Simulation summary

| compound | space group | functional | avg. on-site spring constant k of Al [N/m] | avg. on-site spring constant k of Ti [N/m] | avg. on-site spring constant k of O [N/m] |
|---|---|---|---|---|---|
| Al4TiO8 | C2/m | r2SCAN meta-GGA | 374 | 372 | 285 |